Simulation summary

GGA-PBEsol predicts that the Pd(Ge) defect in L12 Ni3Ge in Pm-3m (1 in 8) has a substitution energy of 2.16 eV. AM05 predicts that monoclinic La2AlSi in P21/m has a density of states within about 0.2 eV of the Fermi level of 0.918 states/eV per atom. HSE06 hybrid DFT predicts that the neutral Ge(i) defect in trigonal Sn7Ge4Si in P3m1 (36-atom cell, from the pure elements) (remark: doubtful: it includes the strain energy of another functional's geometry) has a defect formation energy of 2.74 eV. HSE06 hybrid DFT gives the P(O) defect in rhombohedral BaB2PbO6 in R-3 (1 in 24) a calculated widest gap near the Fermi level of 2.544 eV, a calculated gap between filled and empty levels of 2.544 eV, a net spin moment of the cell of 1 μB and a largest spin moment on one atom of 0.334 μB. r2SCAN meta-GGA gives the neutral F(i) defect in cubic CuCo2O4 in Fd-3m (28-atom cell) a density of states within about 0.4 eV of the Fermi level of 0.541 states/eV per atom, a spin polarisation near the Fermi level of -40.31 %, a net spin moment of the cell of 2.998 μB and a largest spin moment on one atom of 0.434 μB. HSE06 hybrid DFT gives trigonal GdLa2O3 in P-3m1 (remark: doubtful: it includes the strain energy of another functional's geometry) an energy of formation of -2.83 eV/atom. r2SCAN meta-GGA predicts that Ca substituting for Ba in BaPdNiZn in R3m (1 in 8) has a density of states within about 0.4 eV of the Fermi level of 0.524 states/eV per atom. rev-vdW-DF2 predicts that a (110) film of PtGe2 (about 11 Å thick) has a density of states within about 0.2 eV of the Fermi level of 0.380 states/eV per atom.